DFT results

1. TlKH2Br4 [I422]: r2SCAN+SOC formation energy -0.96 eV/atom
2. TiSn2S2Se4 [P-3m1]: HSE06 (remark: doubtful: it includes the strain energy of another functional's geometry) formation energy -0.68 eV/atom
3. Hg3Zn4Te7 [I-4m2]: TASK mean electron effective mass 0.08 m_e
4. Ca3SbBrCl2 [P4/mmm]: PBEsol mean electron effective mass 0.37 m_e
5. CsLiPtF6 [P312]: SOGGA (remark: without LO-TO splitting) highest zone-center phonon frequency 586 cm-1
6. InAl2GaSb4 [I-4]: PET-OMAD-S+D3(BJ) (machine-learned potential) shear modulus (Hill average) 26.12 GPa, Young's modulus (Hill average) 67.29 GPa, highest zone-centre vibration of the computed cell 332.5 cm⁻¹, energy of mixing from InAl3Sb4 and InGa3Sb4 in the I-42m structure 2.596 meV/atom, Poisson's ratio (Hill average) 0.288, Vickers hardness (empirical estimate) 3.944 GPa
7. Al2GaB2As5 [Imm2]: BEEF-vdW hole mass (harmonic mean over directions) 0.239 m_e
8. I [P2/c], +2% equibiaxial strain in (001), other strain components zero: rVV10 energy relative to the unstrained cell 2.757 meV/atom, mean in-plane stress, positive in tension 0.489 GPa
9. LuSbO4 [C2/c]: HSE06 calculated band gap 4.07 eV
10. Cu2NaKSe2 [P-3m1], -3% equibiaxial strain in (0001), other strain components zero: PBEsol lowest optical phonon at the zone centre (negative if imaginary) 53.45 cm⁻¹
11. ZrS3 [P21/m], under uniaxial strain of +2% in the [100] direction: HSE06+D3 longest distance from Zr to its first shell of neighbours 2.753 Å, mean transverse strain -0.244 %
12. chalcopyrite AlGaN2, +2.4% equibiaxial strain in (100): MS-B86bl volume 11.3 Å³/atom
13. AlIn2N2As [P3m1], in the In2AlN2P lattice: HSE06 calculated band gap 0.00 eV
14. NiAg4 [Fmmm]: HSE06 volume 16.2 Å³/atom
15. SrCaSb4 [P-1], -0.5% biaxial strain in the (001) plane: HSE06 volume 30.6 Å³/atom
16. GaIn2La3 [P-3m1], +1.5% axial strain along [11-20] at fixed cross-section: mBEEF density of states within about 0.2 eV of the Fermi level 0.582 states/eV per atom
17. Ga5HfY2 [I4mm]: PET-OMat-S (machine-learned potential) shear modulus (Hill average) 13.99 GPa, Young's modulus (Hill average) 39.57 GPa, elastic constant C11 124.1 GPa, elastic constant C12 48.63 GPa, elastic constant C13 55.99 GPa, elastic constant C33 125.7 GPa
18. Sn2Rh4VNb [Cmmm]: HSE06 (remark: not the ground state) density of states within about 0.4 eV of the Fermi level 0.282 states/eV per atom, spin polarisation near the Fermi level 3.87 %, shear modulus (Hill average) 95.83 GPa, Young's modulus (Hill average) 249.6 GPa, highest zone-centre vibration of the computed cell 265.7 cm⁻¹, largest spin moment on one atom 2.096 μB
19. hcp Ir [P63/mmc]: r2SCAN (remark: without LO-TO splitting) highest zone-center phonon frequency 199 cm-1
20. CdZn3Cu2Ru2 [Fmmm], +2% equibiaxial strain in (001), other strain components zero: AM05 density of states within about 0.2 eV of the Fermi level 0.426 states/eV per atom, energy relative to the unstrained cell 12.84 meV/atom, mean in-plane stress, positive in tension 7.126 GPa
21. SrVNO2 [P4mm]: PBEsol formation energy -2.22 eV/atom
22. Zn2CoY3 [P4/mmm]: r2SCAN formation energy -0.33 eV/atom
23. YInNa2I6 [R3]: HSE06 calculated band gap 3.41 eV
24. ZnFr2H4 [I4/mmm]: WC calculated smallest direct gap 1.322 eV
25. Ti3MoC2Si2 [Pmm2]: r2SCAN density of states within about 0.2 eV of the Fermi level 0.522 states/eV per atom
26. Ag2Ba2S2Se [C2/m], +1.5% equibiaxial strain in (001): PBEsol (remark: without LO-TO splitting) highest zone-center phonon frequency 230 cm-1
27. GaSeBr [P21/m]: rVV10 volume 28.4 Å³/atom
28. TaIrPtNi [Pmmm]: r2SCAN density of states within about 0.2 eV of the Fermi level 0.253 states/eV per atom, mean Fermi velocity 4.004 10⁵ m/s
29. AlCu2Ti [F-43m]: LDA density of states within about 0.2 eV of the Fermi level 0.587 states/eV per atom, mean Fermi velocity 3.275 10⁵ m/s
30. ZrTa2N3 [Ima2]: PBEsol formation energy -1.48 eV/atom
31. Cu2Ni [I4/mmm], in the NiAu2 lattice: r2SCAN (remark: doubtful: the average over energy may be far from the value at the Fermi level itself, and can even change the other way) density of states within about 0.2 eV of the Fermi level 0.888 states/eV per atom, mean Fermi velocity 3.171 10⁵ m/s
32. clausthalite (PbSe), -1.2% equibiaxial strain in (110): PBEsol lowest optical phonon at the zone centre (negative if imaginary) 50.82 cm⁻¹